Computed values

crystal & symmetry & case & method & result \\
\hline
NbW4 intermetallic & C2/m, No. 12 & (100) slab, 13.0 Å thick layer & r²SCAN & average nearest-neighbor distance ⟨d_NN⟩ 2.662 Å; film thickness measured between the outermost atomic centers 11.42 Å; closest atom–atom distance 2.583 Å \\
tantalum molybdenum selenide (TaMoSe4) & Cm, No. 8 & freestanding sheet, 1-layer slab & r²SCAN+D3(BJ) & average nearest-neighbor distance ⟨d_NN⟩ 2.547 Å; vertical distance between the top and bottom atoms 3.406 Å; length of lattice vector a 3.384 Å; b 11.70 Å \\
Pt5Al intermetallic & P4/mmm, No. 123 & (110) slab, 3.9 Å thick layer & r²SCAN & average nearest-neighbor distance ⟨d_NN⟩ 2.575 Å; film thickness measured between the outermost atomic centers 2.287 Å; closest atom–atom distance 2.512 Å \\
Pb5CdS6 & C2/m & (010) surface, 12.3 Å film & r²SCAN & average nearest-neighbor distance ⟨d_NN⟩ 2.711 Å; film thickness measured between the outermost atomic centers 10.47 Å; closest atom–atom distance 2.551 Å \\
Y3Ag2In intermetallic & P4/mmm, No. 123 & (101) slab, 3.4 Å thick layer & r²SCAN & average nearest-neighbor distance ⟨d_NN⟩ 3.033 Å; film thickness measured between the outermost atomic centers 2.592 Å; closest atom–atom distance 3.003 Å \\
Hf2PdNi3Al2 intermetallic & P3m1, No. 156 & (11-20) slab, 10.2 Å thick layer & r²SCAN & average nearest-neighbor distance ⟨d_NN⟩ 2.474 Å; film thickness measured between the outermost atomic centers 8.337 Å; closest atom–atom distance 2.382 Å \\
FeBi2SnO6 & P21/c & (010) surface, 12.0 Å film & HSE & average nearest-neighbor distance ⟨d_NN⟩ 2.057 Å; film thickness measured between the outermost atomic centers 11.23 Å; closest atom–atom distance 1.965 Å \\
UPtIn & P-62m & (10-10) surface, 18.9 Å film & GGA-PBEsol & average nearest-neighbor distance ⟨d_NN⟩ 2.804 Å; film thickness measured between the outermost atomic centers 17.22 Å; closest atom–atom distance 2.736 Å \\
FeCo5 intermetallic & P-3m1, No. 164 & (10-10) slab, 10.2 Å thick layer & GGA-PBEsol & average nearest-neighbor distance ⟨d_NN⟩ 2.338 Å; film thickness measured between the outermost atomic centers 8.589 Å; closest atom–atom distance 2.288 Å \\
NiAs-type MgSe (10-10) surface & P63/mmc, No. 194 & 10.0 Å thick layer & HSE & average nearest-neighbor distance ⟨d_NN⟩ 2.689 Å; film thickness measured between the outermost atomic centers 8.847 Å; closest atom–atom distance 2.666 Å \\
Hf3TaMn4 intermetallic & P4/mmm, No. 123 & (110) slab, 8.7 Å thick layer & GGA-PBEsol & average nearest-neighbor distance ⟨d_NN⟩ 2.593 Å; film thickness measured between the outermost atomic centers 6.772 Å; closest atom–atom distance 2.512 Å \\
CaCoGa4 intermetallic & Pmma, No. 51 & (001) slab, 20.3 Å thick layer & r²SCAN & average nearest-neighbor distance ⟨d_NN⟩ 2.518 Å; film thickness measured between the outermost atomic centers 18.74 Å; closest atom–atom distance 2.281 Å \\